Formula, Space group, System, Functional, Remark, Formation energy per atom [eV/atom]
Sc₂Mg₂O₅, #194, -, MS2, doubtful: it includes the strain energy of another functional's geometry, -3.23
Ir₃Ca₂Si, #166, -, r²SCAN, -, -0.70
Zr₅Se₃S, #8, -, optPBE-vdW, -, -1.21
NiAu2Sn4, C2/m, -, GGA-PBEsol, -, -0.24
Co₅W₄Nb, #123, -, r2SCAN-L, -, 0.26
Mo₂Al₂VC₅, #160, -, r²SCAN, -, 0.00
PdFeBaP₂, #22, -, optB88-vdW, doubtful: it includes the strain energy of another functional's geometry, -0.77
Sr4ZnCdSi4O2S12, P-4, -, r2SCAN+rVV10, -, -1.77
V2PdNi3, P4/mmm, -, GGA-PBEsol, -, -0.14
Ni₆CoSb, #123, -, GGA-PBEsol, -, -0.06
CuIr₃Ti₂Si₄, #115, -, HSE, -, -0.71
TiZr₄YGe₄, #83, -, r²SCAN, -, -0.80
IrRuMoO₆, #156, -, MS1, doubtful: it includes the strain energy of another functional's geometry, -1.02
Cu₄Co₃Ta₃, #156, -, DFT-LDA, doubtful: it includes the strain energy of another functional's geometry, 0.34
Sn₂GaBa₂, #36, -, PET-MAD-S 1.6 (machine-learned potential), -, -0.60
Ni₂PtGe, #119, -, DFT-LDA, doubtful: it includes the strain energy of another functional's geometry, -0.26
RhCu2Al4, Cmmm, -, PET-OMat-S (machine-learned potential), -, -0.49
IrSb, #225, -, GGA-PBEsol, -, 0.21
Zn₄S₂SeTe, #160, -, PET-OMat-S (machine-learned potential), -, -0.37
Ga₂Pt₂La, #129, -, DFT-LDA, doubtful: it includes the strain energy of another functional's geometry, -0.97
Al₃In₂As₄Sb, #44, -, PET-OMat-S (machine-learned potential), -, -0.30
SnTa₂S₆, #1, P1 ordering, HSE06+D3(BJ), doubtful: it includes the strain energy of another functional's geometry, -0.90
Sr2AuSbO6, C2/m, -, MACE-MPA-0 (machine-learned potential), -, -1.94
Cu2CdSnSeTe3, Cm, -, vdW-DF3-opt1, doubtful: it includes the strain energy of another functional's geometry, -0.18